Relaxed structures from a DFT study of interstitial H in amorphous In2O3 (in cells of 150 atoms)

They can include metastable forms and reference structures, such as a clean host or a free molecule. Learned potentials proposed many of the starting structures, and made any amorphous part.

A periodic cell (HIn60O90, charge -1), relaxed in r2SCAN:
151
Lattice="12.5495 0 0 0 12.5495 0 0 0 12.5495" pbc="T T T"
O 10.531 7.522 0.027
In 11.425 12.062 0.162
In 8.938 6.122 0.33
O 10.137 4.196 0.543
O 7.257 4.814 0.473
In 5.419 5.665 0.48
O 3.592 4.674 0.624
In 12.451 8.211 0.563
O 5.298 10.134 0.617
In 3.36 8.973 0.651
O 1.727 2.25 0.862
In 12.259 3.459 0.892
O 1.89 7.35 0.91
O 11.307 10.018 0.983
In 9.282 9.256 1.122
O 9.976 0.523 1.179
O 7.615 7.803 1.185
In 1.862 12.502 1.31
O 7.438 2.545 1.759
In 7.986 0.397 1.865
O 1.94 10.25 1.937
O 0.843 4.789 1.997
O 5.871 12.434 2.063
O 8.04 10.73 2.219
O 12.491 12.32 2.161
In 2.62 3.656 2.304
O 9.249 5.856 2.445
In 9.18 3.665 2.514
O 4.247 8.735 2.631
O 4.378 2.627 2.656
O 12.339 8.014 2.697
In 5.946 10.181 2.697
O 11.267 2.91 2.772
O 5.826 5.825 2.762
In 12.347 10.256 2.892
In 1.439 6.639 2.995
In 10.94 0.778 3.084
O 2.592 0.279 3.23
O 9.457 8.409 3.171
In 7.636 6.974 3.282
In 5.999 3.628 3.409
O 9.008 1.309 3.533
In 4.62 0.703 3.559
O 3.07 5.374 3.651
In 10.796 6.896 3.807
In 4.437 7.037 3.821
O 10.547 11.079 3.826
In 2.779 10.009 3.95
O 7.851 3.957 4.113
O 6.785 8.76 4.094
O 4.63 11.109 4.092
In 8.641 10.059 4.221
O 1.542 2.958 4.304
O 2.437 7.95 4.515
O 6.169 1.727 4.646
In 12.092 3.824 4.553
O 0.27 5.83 4.563
O 10.35 5.013 4.672
O 0.78 10.703 4.754
In 1.577 0.882 4.931
O 11.919 0.951 5.052
O 7.349 11.551 5.106
In 8.043 0.998 5.278
O 4.804 4.016 5.432
In 2.67 4.313 5.53
O 7.515 6.344 5.518
O 11.254 7.967 5.575
In 11.366 11.502 5.654
O 3.792 0.781 5.808
In 8.739 4.61 5.854
O 4.939 7.192 5.854
In 4.973 11.382 6.15
O 3.238 10.109 6.199
O 8.781 9.458 6.271
In 0.307 6.929 6.382
In 5.268 2.187 6.526
O 8.873 2.487 6.513
O 9.639 12.47 6.507
O 11.685 3.486 6.6
In 3.206 7.963 6.67
In 7.095 8.097 6.694
O 1.362 0.014 6.81
In 5.662 5.374 6.788
O 2.099 5.916 6.81
In 10.864 1.628 7.058
In 1.32 10.508 7.102
O 6.241 0.233 7.228
O 2.307 3.085 7.21
In 7.934 11.252 7.198
O 11.644 10.324 7.288
In 10.396 8.488 7.397
O 6.095 9.966 7.38
O 1.317 8.437 7.53
O 6.437 3.559 7.792
O 8.952 4.808 7.935
In 2.634 1.13 7.983
O 11.639 6.697 8.138
O 6.361 6.691 8.217
In 11.11 4.663 8.32
O 4.181 5.194 8.334
O 8.666 7.695 8.277
O 11.875 0.5 8.532
O 4.451 2.018 8.53
In 8.277 2.763 8.568
In 2.148 4.706 8.691
O 3.779 8.481 8.673
O 3.782 11.854 8.95
O 10.406 2.699 9.112
O 8.664 10.855 9.055
In 5.688 0.585 9.332
O 0.306 4 9.322
In 4.965 10.095 9.301
O 1.014 10.573 9.299
In 11.402 11.089 9.28
O 7.724 0.994 9.461
In 7.925 5.872 9.484
O 10.642 9.059 9.562
In 4.994 3.759 9.669
In 4.759 6.906 9.746
In 1.848 8.558 9.755
In 12.503 1.979 9.851
In 8.463 8.97 9.947
O 1.935 1.216 10.037
O 2.578 6.557 10.138
O 6.209 8.658 10.137
O 10.28 5.394 10.266
In 11.15 7.226 10.405
O 8.077 3.603 10.576
O 2.987 3.91 10.559
O 6.023 11.505 10.576
In 2.288 11.67 10.643
O 5.855 5.377 10.685
In 8.358 12.012 10.816
O 10.463 11.968 10.901
In 10.097 3.483 11.13
O 8.24 7.132 11.096
O 0.375 7.961 11.113
O 5.25 2.223 11.225
O 3.065 9.736 11.176
In 3.061 2.218 11.724
O 11.719 2.287 11.766
H 0.485 4.936 11.949
O 8.286 9.986 11.865
In 2.144 5.643 11.977
O 0.827 11.964 12.094
In 6.499 8.669 12.194
O 3.471 0.171 12.336
O 7.385 0.589 12.335
In 7.029 2.807 12.262
O 4.705 7.463 12.293
In 5.471 12.147 12.54

A periodic cell (HIn60O90, charge -1), relaxed in HSE06:
151
Lattice="12.5495 0 0 0 12.5495 0 0 0 12.5495" pbc="T T T"
In 5.464 12.177 0.01
O 10.491 7.524 0.151
In 11.427 12.027 0.161
In 8.902 6.094 0.328
O 7.185 4.854 0.418
O 10.136 4.201 0.562
In 5.409 5.758 0.644
In 12.436 8.201 0.56
O 3.609 4.748 0.661
In 3.321 8.982 0.693
O 5.251 10.187 0.669
O 1.772 2.269 0.843
In 12.254 3.466 0.896
O 1.864 7.355 0.918
O 11.309 10.009 0.991
O 7.582 7.765 1.092
In 9.277 9.223 1.105
O 9.987 0.479 1.182
In 1.857 12.537 1.317
O 7.495 2.56 1.74
In 7.997 0.397 1.856
O 0.842 4.768 2.005
O 1.947 10.266 1.972
O 5.879 12.465 2.088
O 8.012 10.7 2.196
O 12.494 12.317 2.157
In 2.634 3.663 2.288
O 9.178 5.849 2.447
In 9.186 3.678 2.526
O 4.258 8.738 2.647
O 4.398 2.672 2.697
O 12.324 8.009 2.692
In 5.93 10.216 2.741
O 11.255 2.908 2.782
O 5.821 5.847 2.822
In 12.36 10.26 2.891
In 1.405 6.628 2.994
In 10.946 0.77 3.08
O 2.59 0.352 3.227
O 9.412 8.399 3.152
In 7.624 6.998 3.285
O 9.011 1.252 3.531
In 6.007 3.635 3.49
In 4.616 0.729 3.571
O 3.049 5.38 3.642
In 10.778 6.925 3.81
In 4.378 7.044 3.829
O 10.566 11.061 3.826
In 2.762 10 3.975
O 6.793 8.771 4.12
O 4.6 11.126 4.106
O 7.878 3.891 4.152
In 8.658 10.09 4.191
O 1.52 2.969 4.324
O 2.411 7.949 4.506
In 12.073 3.836 4.553
O 0.261 5.826 4.565
O 6.154 1.734 4.685
O 10.336 5.045 4.659
O 0.786 10.701 4.75
In 1.566 0.894 4.943
O 11.928 0.919 5.045
O 7.374 11.579 5.079
In 8.044 1.03 5.277
O 4.807 4.029 5.44
In 2.665 4.317 5.51
O 7.5 6.32 5.508
O 11.274 8.009 5.537
In 11.358 11.5 5.654
O 3.808 0.778 5.821
O 4.888 7.196 5.827
In 8.762 4.611 5.88
O 8.793 9.487 6.225
O 3.225 10.097 6.209
In 4.93 11.405 6.163
In 0.302 6.933 6.368
O 9.642 12.483 6.505
In 5.253 2.202 6.556
O 8.844 2.493 6.552
O 11.626 3.467 6.571
In 7.077 8.139 6.578
In 3.195 7.966 6.7
O 1.4 0.007 6.816
In 5.638 5.398 6.773
O 2.091 5.896 6.806
In 10.839 1.623 7.097
In 1.311 10.5 7.111
O 6.232 0.217 7.226
O 2.426 3.056 7.172
In 7.934 11.257 7.155
O 6.079 9.975 7.335
O 11.65 10.325 7.279
In 10.386 8.463 7.362
O 1.318 8.426 7.54
O 6.435 3.588 7.804
In 2.662 1.114 7.994
O 8.96 4.824 7.983
O 11.57 6.67 8.014
O 6.271 6.813 8.111
O 8.594 7.757 8.184
In 11.176 4.642 8.339
O 4.189 5.196 8.345
O 11.865 0.471 8.546
O 4.482 1.997 8.568
In 8.28 2.785 8.613
In 2.197 4.644 8.664
O 3.761 8.505 8.713
O 8.545 10.867 9.049
O 3.798 11.816 8.958
O 10.413 2.676 9.098
O 0.399 3.857 9.194
In 5.704 0.539 9.318
In 7.81 5.969 9.325
In 5.025 10.07 9.252
O 1.016 10.56 9.31
In 11.425 11.056 9.28
O 7.708 1.001 9.473
O 10.6 9.052 9.508
In 5.043 3.764 9.676
In 4.725 6.902 9.73
In 1.799 8.542 9.804
In 12.508 1.929 9.865
In 8.433 8.982 9.901
O 1.953 1.188 10.031
O 2.592 6.577 10.178
O 6.236 8.615 10.177
O 10.708 5.257 10.32
O 5.997 5.438 10.505
In 10.955 7.24 10.502
O 8.139 3.534 10.642
O 3.048 3.918 10.562
O 5.99 11.478 10.597
In 2.296 11.644 10.66
In 8.357 12.015 10.81
O 8.653 7.029 10.886
O 10.454 11.894 10.903
In 10.135 3.474 11.143
O 0.258 7.963 11.098
O 5.262 2.266 11.261
O 2.965 9.71 11.254
In 3.071 2.204 11.689
O 11.745 2.285 11.775
O 8.274 9.945 11.847
H 0.547 4.881 11.944
In 2.161 5.636 11.985
O 0.831 12.003 12.1
In 6.433 8.788 12.23
O 3.474 0.177 12.338
O 7.377 0.558 12.341
In 7.038 2.821 12.278
O 4.718 7.491 12.342
